Simulation summary

DFT (r2SCAN) gives Pr4Mg7Ge6 [C2/m, monoclinic] a Pr 5d PDOS at EF (states/eV/Pr atom) of 1.14, a Ge 4s PDOS at EF (states/eV/Ge atom) of 0.016 and a Ge 4p PDOS at EF (states/eV/Ge atom) of 0.21.
DFT (r2SCAN) gives HfTiAg2 [P4mm, tetragonal] a ρ × λ (worst axis) of 21.8 ×10⁻¹⁶ Ω m².
DFT (r2SCAN) gives CoPt6Cu [Fm-3m, cubic] (remark: metallic, and in good metals electrons carry most of the heat) a B/G of 2.78, a longitudinal sound velocity of 4.42 km s⁻¹, a sound velocity vT (shear mode) of 2.18 km s⁻¹, an average sound velocity of 2.45 km s⁻¹, a characteristic Debye temperature Θ of 299 K and a minimal lattice thermal conductivity (k_min) of 0.82 W/m-K.
DFT (r2SCAN) gives MnCu5Zn6 [Immm, orthorhombic] a bulk modulus K of 124 GPa.
DFT (r2SCAN) predicts that La3RhAg2 [Cmmm, orthorhombic] has a 5d orbital population per La atom (occupied states) of 2.2, a barycentre of the filled part of the La 5d band referenced to the Fermi energy of -1.93 eV, a 4f orbital population per La atom (occupied states) of 0.2, a barycentre of the filled part of the La 4f band referenced to the Fermi energy of -1.70 eV, a 4d orbital population per Rh atom (occupied states) of 8.3 and a barycentre of the filled part of the Rh 4d band referenced to the Fermi energy of -2.35 eV.
DFT (r2SCAN) predicts that TiPtAu [P4/nmm, tetragonal] has an average imaginary part of the interband relative permittivity (800–2500 nm) of 11.
DFT (r2SCAN) predicts that Y2Ni2Te [P-6m2, hexagonal] has a 4d orbital population per Y atom (occupied states) of 2.1, a barycentre of the filled part of the Y 4d band referenced to the Fermi energy of -2.64 eV, a 3d orbital population per Ni atom (occupied states) of 8.8, a barycentre of the filled part of the Ni 3d band referenced to the Fermi energy of -2.20 eV, a 5s orbital population per Te atom (occupied states) of 1.7 and a barycentre of the filled part of the Te 5s band referenced to the Fermi energy of -11.75 eV.
DFT (r2SCAN) gives Hf5Cu3 [P4/mmm] an average QTAIM charge of Cu of -1.22 e.
r2SCAN+rVV10 predicts that LaY2P [R-3m, rhombohedral] has a ρ × λ (worst axis) of 38.3 ×10⁻¹⁶ Ω m².
r2SCAN+rVV10 gives Cu3NbTe3Se [R3m, rhombohedral] a B/G of 1.53, a longitudinal sound velocity of 3.43 km s⁻¹, a sound velocity vT (shear mode) of 2.03 km s⁻¹, an average sound velocity of 2.25 km s⁻¹, a characteristic Debye temperature Θ of 229 K and a minimal lattice thermal conductivity (k_min) of 0.49 W/m-K.
DFT (r2SCAN) gives Ca2NiPd3Sb4 [P-4m2] a spectral width of the hyperbolic regime of 0.00 eV and an average imaginary part of the interband relative permittivity (800–2500 nm) of 34.
DFT (r2SCAN) predicts that KTlZrF6 [P-31c] has an electric field gradient Vzz at Zr of 4.13 ×10²¹ V/m², a zirconium electric field gradient (EFG) asymmetry parameter of 0.00, a modulus of the zirconium nuclear quadrupole coupling e²Qq/h of 17.6 MHz, a highest NQR transition frequency for Zr of 5.27 MHz, an electric field gradient Vzz at F of 2.39 ×10²¹ V/m² and a fluorine electric field gradient (EFG) asymmetry parameter of 0.31.
DFT (r2SCAN) gives YNi3Si3 [I4/mmm, tetragonal] a shear modulus of 80.2 GPa, a Young's modulus E of 207 GPa, a Poisson's ratio of 0.29, a mass density of 6.11 g/cm3, a K of 163 GPa and a universal anisotropy of 0.45.
DFT (r2SCAN) gives AmI2·2H2O [C2/c, monoclinic] a net magnetic moment μ of 0.78 μB/atom.
DFT (r2SCAN) gives SrAcTcN4 [P21/m, monoclinic] an effective hole mass parallel to b of 3.2 mₑ, an effective hole mass along a direction 3° from the a axis of 4.7 mₑ and a mh* (3° from c*) of 9.3 mₑ.
DFT (r2SCAN) gives Y2AgSi3 [Imm2, orthorhombic] a volume per atom of 19.9 Å³ per atom.
r2SCAN+rVV10 predicts that Rb3K3CdBr8 [R-3m, rhombohedral] has an electron effective mass in the ab plane of 0.52 mₑ and a c-axis electron effective mass of 0.53 mₑ.
DFT (r2SCAN) gives Ca2ZrIr4Ge3 [P-4m2, tetragonal] a position of the reflectivity dip of 510 nm and a reflectance at the dip of 39 %.
DFT (r2SCAN) predicts that Na2Ge2S5 [Cmcm] has a B/G of 2.76, a longitudinal sound velocity of 3.36 km s⁻¹, a sound velocity vT (shear mode) of 1.66 km s⁻¹, an average sound velocity of 1.86 km s⁻¹, a characteristic Debye temperature Θ of 191 K and a minimal lattice thermal conductivity (k_min) of 0.44 W/m-K.
DFT (r2SCAN) predicts that Pd2RhSe4 [P-1, triclinic] has a spectral width of the hyperbolic regime of 0.00 eV and an average imaginary part of the interband relative permittivity (800–2500 nm) of 32.
DFT (r2SCAN) gives YPd4Sn [Pbam, orthorhombic] a plasma energy ħω_p of 4.09 eV, a Fermi velocity vF (rms) of 4.89 ×10⁵ m/s, a product of electrical resistivity ρ and carrier mean free path λ of 16.0 ×10⁻¹⁶ Ω m², a plasma frequency along the direction where it is lowest of 3.29 eV, a maximum plasma frequency of 4.68 eV and a ρλ product along the best axis of 12.6 ×10⁻¹⁶ Ω m².
DFT (r2SCAN) gives Mg3In2Bi [P4/mmm] an interband part of Im ε(ω) at a photon energy of 3 eV of 7.9 and an interband part of Im ε(ω) at a photon energy of 5 eV of 2.8.
DFT (r2SCAN) gives Ba4Nb2O9 [P-3m1] a 5p orbital population per Ba atom (occupied states) of 5.9, a mean energy of the filled barium 5p states measured from the valence band edge of -10.73 eV, a 4d orbital population per Nb atom (occupied states) of 2.6, a mean energy of the filled niobium 4d states measured from the valence band edge of -3.12 eV, a 2p orbital population per O atom (occupied states) of 5.1 and a mean energy of the filled oxygen 2p states measured from the valence band edge of -1.71 eV.
DFT (r2SCAN) gives Ta4BS5 [C2/m, monoclinic] a Ta 5d PDOS at EF (states/eV/Ta atom) of 0.36, a B 2p PDOS at EF (states/eV/B atom) of 0.026 and a S 3p PDOS at EF (states/eV/S atom) of 0.075.